Simulation summary

rev-vdW-DF2//r²SCAN+rVV10 run on (2×1)-reconstructed Si(100) surface with each dimer atom capped by a single Cl, etch step (*Si)2(*SiCl)SnCl + Cl2(g) → (*Si)(*SiCl)SnCl2 + *SiCl (Cl2 breaking the Sn-Si back bond; Sn in place of the reacting Si atom), simulation box with 1.18 nm² in-plane area (remark: not checked against measurements) finished: adsorption energy of the pre-reaction complex (negative if exothermic) = -0.21 eV, E(product) − E(separated reactants) = -1.53 eV
RPBE//r²SCAN+rVV10 run on hydroxylated (101) surface of α-cristobalite SiO₂, 4.9 OH nm⁻², all single silanols, reaction O-H* + AlMe2Cl → O-AlMeCl* + CH4 (first ligand exchange), slab model with a 1.63 nm² lateral cell (remark: not checked against measurements) finished: precursor-state adsorption energy before reaction (negative = bound) = -0.50 eV, ΔE_rxn from the separated reactants to the separated products = -2.04 eV, E_rxn with the gaseous product still adsorbed, relative to the separated reactants = -1.92 eV, E_des (product) = -0.12 eV